r2SCAN run on ZrNiAl-type HfRuP, no spin finished: D_calc = 11.55 g/cm³, cohesive energy = 6.49 eV/atom, density of states at the Fermi energy = 0.699 per eV per atom
r2SCAN+rVV10 run on ZnSbO3 (space group R3, No. 146) finished: D_calc = 6.67 g/cm³, E_compound − E_competing phases = 163 meV/atom, cohesive energy = 4.06 eV/atom
r2SCAN+rVV10 run on B8 aluminum arsenide finished: D_calc = 4.71 g/cm³, E_compound − E_competing phases = 288 meV/atom, cohesive energy = 3.72 eV/atom, density of states at the Fermi energy = 0.14 per eV per atom; vs observed: AlAs (F-43m): cohesive energy 3.86 eV per atom (four-coordinate structure); AlAs (zincblende, F-43m): density 3.76 g/cm³
r2SCAN+rVV10 run on Rb2CuTaTe4 (space group Fddd, No. 70) finished: D_calc = 5.33 g/cm³, E_compound − E_competing phases = 7 meV/atom, cohesive energy = 3.76 eV/atom
r2SCAN run on Ga2V4O9 (space group P-3c1, No. 165) finished: D_calc = 5.43 g/cm³, E_compound − E_competing phases = 37 meV/atom, cohesive energy = 5.76 eV/atom
r2SCAN+rVV10 run on HfGaGe (space group Cmcm, No. 63) finished: D_calc = 10.17 g/cm³, E_compound − E_competing phases = 21 meV/atom, cohesive energy = 5.11 eV/atom, density of states at the Fermi energy = 0.35 per eV per atom
r2SCAN+rVV10 run on La12Sn5S28 (space group P1, No. 1) finished: D_calc = 4.72 g/cm³, E_compound − E_competing phases = 25 meV/atom, cohesive energy = 5.31 eV/atom; vs observed: La3Sn1.25S7 (alloy, hexagonal, P63): density 4.775 g/cm³ (single crystal, calculated from X-ray cell)
r2SCAN+rVV10 run on calcium metasilicate-walstromite finished: D_calc = 3.13 g/cm³, E_compound − E_competing phases = 8 meV/atom, cohesive energy = 6.41 eV/atom; vs observed: density 2.915 g/cm³ (wollastonite, triclinic)
r2SCAN run on ScPd4Au4 (space group I4/mmm, No. 139) finished: D_calc = 14.18 g/cm³, E_compound − E_competing phases = -1 meV/atom, cohesive energy = 4.26 eV/atom, density of states at the Fermi energy = 0.36 per eV per atom
r2SCAN run on tricalcium aluminate (space group R-3, No. 148) finished: D_calc = 2.99 g/cm³, E_compound − E_competing phases = 48 meV/atom, cohesive energy = 6.01 eV/atom; vs observed: Ca3Al2O6 (cubic, Pa-3): density 3.038 g/cm³ (298 K)
r2SCAN+rVV10 run on Nb5Te (space group Cmmm, No. 65) finished: D_calc = 8.94 g/cm³, E_compound − E_competing phases = 58 meV/atom, cohesive energy = 6.18 eV/atom, density of states at the Fermi energy = 0.63 per eV per atom
r2SCAN run on L11 PdPt finished: D_calc = 16.60 g/cm³, E_compound − E_competing phases = -4 meV/atom, cohesive energy = 4.91 eV/atom, density of states at the Fermi energy = 1.77 per eV per atom
r2SCAN run on strontium diselenite (space group P-1, No. 2) finished: D_calc = 4.21 g/cm³, E_compound − E_competing phases = -20 meV/atom, cohesive energy = 4.21 eV/atom
r2SCAN+rVV10 run on Cs4SCl2 (space group I4_1/amd, No. 141) finished: D_calc = 3.52 g/cm³, E_compound − E_competing phases = 63 meV/atom, cohesive energy = 3.08 eV/atom
r2SCAN+rVV10 run on nickel selenide (space group P4_2/m, No. 84) finished: D_calc = 6.82 g/cm³, E_compound − E_competing phases = 124 meV/atom, cohesive energy = 4.04 eV/atom, density of states at the Fermi energy = 0.11 per eV per atom; vs observed: NiSe (phase not stated): density 7.2 g/cm³ (300 K), cohesive energy 3.77 eV per atom (heats of formation)
r2SCAN run on U2Re (space group C2/m, No. 12), no spin finished: D_calc = 20.10 g/cm³, cohesive energy = 6.18 eV/atom, density of states at the Fermi energy = 1.72 per eV per atom
r2SCAN+rVV10 run on AuTeSe (space group P2/c, No. 13) finished: D_calc = 9.02 g/cm³, E_compound − E_competing phases = 41 meV/atom, cohesive energy = 3.06 eV/atom, density of states at the Fermi energy = 0.20 per eV per atom
r2SCAN run on Sr3Ga2O6 (space group R3c, No. 161) finished: D_calc = 4.69 g/cm³, E_compound − E_competing phases = 19 meV/atom, cohesive energy = 5.20 eV/atom
r2SCAN+rVV10 run on AgIn32As7P24 (space group Cmm2, No. 35) finished: D_calc = 5.02 g/cm³, E_compound − E_competing phases = 41 meV/atom, cohesive energy = 3.34 eV/atom
r2SCAN run on Bi7Ga16CrS32 (space group I4, No. 79) finished: D_calc = 4.43 g/cm³, cohesive energy = 3.57 eV/atom
r2SCAN run on Sc3Zn2Al (space group Cmmm, No. 65) finished: D_calc = 4.32 g/cm³, E_compound − E_competing phases = 0 meV/atom, cohesive energy = 3.54 eV/atom, density of states at the Fermi energy = 0.79 per eV per atom
r2SCAN run on Sr2Cu3O5 (space group Cmmm) finished: D_calc = 5.63 g/cm³, E_compound − E_competing phases = 7 meV/atom, cohesive energy = 4.65 eV/atom
r2SCAN+U run on ZnFe2V3O11 (space group P-1, No. 2) finished: D_calc = 4.03 g/cm³, E_compound − E_competing phases = 18 meV/atom
r2SCAN+U run on Ca5V3O12 (space group Pnma, No. 62) finished: D_calc = 3.22 g/cm³, E_compound − E_competing phases = -4 meV/atom, density of states at the Fermi energy = 0.44 per eV per atom